{"formula": "MnSiGe", "sg": "Fmm2", "xc": "LDA", "enthalpy of mixing ΔH_mix from the I4/mmm end members MnSi2 and MnGe2 [meV/atom]": 37.63}